First-principles data

| Compound | Symmetry | System | Theory | Result |
|---|---|---|---|---|
| rock-salt HfC | - | - | HSE06 hybrid DFT | calculated band gap 0.0 eV |
| ordered MgS0.2Se0.8 | Immm | +3.6% uniaxial strain along [010] | PET-OMat-S (machine-learned potential) | mean atomic volume 21 Å^3/atom |